DFT results

[PET-OMat-S (machine-learned potential)] Sc₂AgGa₃ (space group Pmm2): atomic volume = 18.4 Å^3/atom